Calculated properties

compound	space group	system	theory	remark	result
hydroxylated (101) face of α-cristobalite SiO2 with 4.9 OH nm⁻² present as single silanols	-	band of the C-C stretch of CH3 bonded to C (mixed with the rock of CH3 bonded to C; skeletal bend at C bonded to three C and N; the highest in wavenumber of 3 such; 4 modes per cell) at the reacting site after the step O-H* + Mo(NtBu)2(NMe2)2 → O-Mo(NtBu)2(NMe2)* + HNMe2, in-plane cell area of 1.6 nm²	GGA-PBEsol	not checked against measurements; the product may have lower forms	infrared intensity (per cell, field normal to the surface) 14 km/mol
bare CoSi2(111), ending in a Si-Co-Si trilayer	-	Cl atom (bonded to Mo, and to Si and Co of the surface; one of 2 alike) of intact adsorbed MoCl5, coverage 0.91 per nm²	r2SCAN+rVV10	at best metastable, as a reacted form is lower	bond length Cl-Mo 2.53 Å; bond length Cl-Si (to the surface) 2.41 Å; bond length Cl-Co (to the surface) 2.44 Å; height above the adsorbate-free surface's top heavy atom 1.8 Å
cubic GaP	F-43m, cubic	nickel interstitial at the Ga-core 90-degree Shockley partial, Burgers vector 1/6⟨112⟩, line along ⟨110⟩, glide plane (111), core structure: glide set, with the double-period reconstruction, one defect per 15.4 Å of line	HSE06 on r2SCAN geometries	the same calculation in r2SCAN missed its lab check in Si; includes the potential of a charged line, which depends on the cell	binding energy to the dislocation (positive if they attract, Fermi level 0.75 eV above the valence band) 1.34 eV; binding energy to the dislocation (positive if they attract, Fermi level 1.72 eV above the valence band) 0.53 eV
Al2MgO4 spinel	-	Gd incorporated on the Al sublattice (Gd_Al)	HSE	this charge state isn't settled	distance from the Gd atom to its nearest neighbour, O (charge 0) 2.20 Å; displacement of the Gd atom from the lattice site (charge 0) 0.01 Å
clean Mo(110)	-	C atom (bonded to 2 H, N and C; one of 6 alike) of intact adsorbed Ta(NtBu)(NEt2)3, areal coverage of 0.65 per square nanometer	PBEsol ΔSCF on r2SCAN+rVV10 geometries	not checked against measurements	core-level C 1s binding-energy shift (relative to C bonded to 2 H, N and C in gaseous Ta(NtBu)(NEt2)3, a mean over 6 such atoms, after adding the adsorbate-free surface's work function) -0.67 eV
amorphous In-Ga-Zn oxide (In:Ga:Zn = 2:3:1)	-	O atom (neighbours Ga at 1.88 Å (which has 4 O), Zn at 2.09 Å (4 O), In at 2.21 Å (5 O), Ga at 2.23 Å (5 O); 2.1 Å from the defect) at an O vacancy (charge +2; the missing O was bonded to 1 In and 2 Ga; nearest metals In at 2.0 Å, Ga at 2.3 Å, Ga at 2.5 Å, Ga at 3.5 Å and Ga at 3.7 Å)	r²SCAN	not checked against measurements; a learned potential made the glass; includes a lasting rearrangement of the glass; without the cell's charged background, about 0.2 eV higher per unit of positive charge; with the core hole its sign may differ	initial-state O 1s binding-energy shift (relative to its element's mean in the defect-free film) 1.48 eV; initial-state O 1s binding-energy shift (relative to the same atom without the defect) 0.39 eV
amorphous In-Ga-Zn oxide (In:Ga:Zn = 5:1:3)	-	8 Ga atoms, defect-free, quenched sample 6	r2SCAN with semicore states	such values missed their lab check; a learned potential made the glass	mean size of the quadrupole coupling C_Q of ⁷¹Ga (over all) 19.2 MHz; mean size of the quadrupole coupling C_Q of ⁷¹Ga (over the 4 bonded to 4 O) 18.8 MHz; mean size of the quadrupole coupling C_Q of ⁷¹Ga (over the 3 bonded to 5 O) 19.1 MHz
homogeneous gas reaction WO2Cl2 + H2S → WO(OH)(SH)Cl2 (addition route)	-	-	transition-state theory with Eckart tunneling on PW6B95-D3(BJ)//ωB97X-D3(BJ)	not checked against measurements; may be far slower at low pressure	log10 of the rate constant in cm³ molecule⁻¹ s⁻¹ (100 °C, high-pressure limit) -22.4; log10 of the rate constant in cm³ molecule⁻¹ s⁻¹ (200 °C, high-pressure limit) -20.7; log10 of the rate constant in cm³ molecule⁻¹ s⁻¹ (300 °C, high-pressure limit) -19.5; log10 of the rate constant in cm³ molecule⁻¹ s⁻¹ (400 °C, high-pressure limit) -18.6